formula, space group, case, theory, remark, result
tetragonal Ca3Se4Sn(110) surface, "P4/mmm, #123", 14.7-Å-thick slab, HSE06 hybrid DFT, -, surface energy 0.3 J/m2
orthorhombic CaCu2Mg5(010) surface, "Immm, #71", 12.3-Å-thick slab, HSE06 hybrid DFT, -, computed band gap 0.0 eV
VRu, -, "(110) film, about 8 Å thick", r2SCAN meta-GGA, -, work function 4.7 eV
hexagonal FeGeNi(10-10) surface, -, 10.4-Å-thick slab, optB88-vdW, not the ground state, density of states within about 0.2 eV of the Fermi level 0.870 states/eV per atom; spin polarisation near the Fermi level -46.96 %; largest spin moment on one atom 2.504 μB
monoclinic GeO8S2, "C2/m, #12", "fluorine on the oxygen site (F(O)) (site 2 of 3), on 1 of 24 sublattice sites", r2SCAN+D3(BJ), -, lattice constant a 9.176 Å; lattice constant b 7.011 Å; lattice constant c 4.545 Å; mean distance from the doped site to its nearest neighbour 1.542 Å; change in volume per atom 4.727 %
orthorhombic GeInLa3(110) surface, "Fmmm, #69", 8.7-Å-thick slab, r2SCAN meta-GGA, -, mean distance to the nearest neighbour 2.996 Å; distance between the film's outermost nuclei 7.936 Å; shortest distance between two atoms 2.848 Å
CuRh2Se4, I41/amd, "Pt substituting for Rh, 1 in 8", r2SCAN meta-GGA, -, lattice constant a 7.303 Å; lattice constant c 10.34 Å; mean distance from the doped site to its 6 nearest neighbours 2.513 Å; change in volume per atom 0.710 %
orthorhombic Al3Ir2La(110) surface, "Cmcm, #63", 12.3-Å-thick slab, N12, doubtful: it includes the strain energy of another functional's geometry, surface energy 1.9 J/m2
tetragonal Ag2MgSiTe4(100) surface, "I-42m, #121", 15.7-Å-thick slab, GGA-PBEsol, -, surface energy 0.4 J/m2
Sr3ScRhO6, R-3c, "In substituting for Sr, 1 in 12", r2SCAN meta-GGA, -, computed widest gap near the Fermi level 1.324 eV; computed gap between filled and empty levels 0.411 eV
cubic BaInPd, "P2_13, #198", -, PET-OMat-S (machine-learned potential), -, bulk modulus 35 GPa
ZrNbN, P4/nmm, "(100) surface, 8.2 Å film", GGA-PBEsol, -, work function 3.3 eV
rhombohedral Cd2HgO3(11-20) surface, "R-3m, #166", 3.4-Å-thick slab, HSE06 hybrid DFT, -, mean distance to the nearest neighbour 2.053 Å; distance between the film's outermost nuclei 2.061 Å; shortest distance between two atoms 1.956 Å
tetragonal AlMoTi2, "P4/mmm, #123", "neutral aluminum antisite on the titanium site (Al(Ti)), relative to the pure elements, supercell of 32 atoms", HSE06 hybrid DFT, doubtful: it includes the strain energy of another functional's geometry, formation energy 0.5 eV
tetragonal Ga4P3Sb(100) surface, "I-42m, #121", 14.0-Å-thick slab, DFT-LDA, -, ionization potential 4.9 eV
tetragonal CaSr2(110) surface, "I4/mmm, #139", 14.5-Å-thick slab, BEEF-vdW, -, work function 2.7 eV
orthorhombic Ca3InN3, "Cmcm, #63", -, GGA-PBEsol, -, shear modulus (Hill average) 45.99 GPa; Young's modulus (Hill average) 115.1 GPa; Poisson's ratio (Hill average) 0.252; longitudinal speed of sound in a polycrystal 5.932 km/s; transverse speed of sound in a polycrystal 3.418 km/s
triclinic As5Ga2In6P3, "P1, #1", "neutral vacancy on the arsenic sublattice (V(As)) (site 2 of 5), relative to the pure elements, supercell of 32 atoms", GGA-PBEsol, -, formation energy 2.2 eV
tetragonal Cu3Rh, "I4/mmm, #139", "lithium on the copper site (Li(Cu)) (site 1 of 2), on 1 of 24 sublattice sites", r2SCAN meta-GGA, -, lattice constant a 3.693 Å; lattice constant c 7.127 Å; mean distance from the doped site to its 12 nearest neighbours 2.583 Å; change in volume per atom 0.009 %
LaFeRuGe2, I-4m2, "neutral C interstitial, 25-atom cell", r2SCAN meta-GGA, -, density of states within about 0.4 eV of the Fermi level 0.575 states/eV per atom
tetragonal AmOCl (americium oxychloride), "P4/nmm, #129", "(100)-oriented surface, 5.9-Å-thick slab", HSEsol, doubtful: it includes the strain energy of another functional's geometry, surface energy 0.9 J/m2
Pd2F5, P-1, "Cl substituting for F (site 2 of 3), 1 in 20", SevenNet-l3i5 (machine-learned potential), -, substitution energy 1.3 eV
monoclinic Ge3Si2Sn3, "Cm, #8", -, r2SCAN meta-GGA, -, volume 26 Å³/atom
tetragonal CuIr8(100) surface, "I4/mmm, #139", 16.2-Å-thick slab, r2SCAN meta-GGA, -, work function 4.9 eV